First-principles data

According to DFT-HSE06, LaMn2SiN in Cmcm (-1.5% uniaxial strain parallel to [100]) has a largest spin moment on one atom of 3.903 μB.

According to PET-OMat-S (machine-learned potential), Mg3Cu2Pb2P4 in P-3m1 has a formation energy of -0.3 eV per atom.

According to DFT-r2SCAN, Hg4LaZn intermetallic in Pmma has a density of states within about 0.4 eV of the Fermi level of 0.379 states/eV per atom.

At the SCAN level, Ge2C3 in R3m (external pressure of 2 GPa) shows a calculated band gap of 0.0 eV.

According to MS-PBEl, Ti3In intermetallic in I4/mmm (remark: doubtful: it includes the strain energy of another functional's geometry) has a formation energy of -0.2 eV per atom.

At the PET-OMat-S (machine-learned potential) level, Sc2Hf2Pd9Pt3 in Fmm2 shows a volume of 16 Å³ per atom.

According to PET-MAD-S 1.6 (machine-learned potential), LiBaCa3B3N6 in R-3m has a lowest optical phonon at the zone centre (negative if imaginary) of 81.70 cm⁻¹.

According to GW (G₀W₀@r²SCAN), titanium orthosilicate in I4_1/a has a calculated smallest direct gap of 4.225 eV.

At the MVS level, RhCo3 intermetallic in P-6m2 shows a net magnetic moment of 1.6 μB per atom.

At the EAM (force field) level, CuTi4Al5 in P4/mmm shows a volume of 17 Å³ per atom.

According to AM05, Li2SrGeSe4 in I-42m (external pressure of 2 GPa) has a mean electron effective mass of 0.36 electron masses.

At the r²SCAN+rVV10+SOC level, NbZrW2C4 in Imma (Imma order with 62% unlike pairs) (remark: doubtful: it includes the strain energy of another functional's geometry) shows a formation energy of -0.3 eV per atom.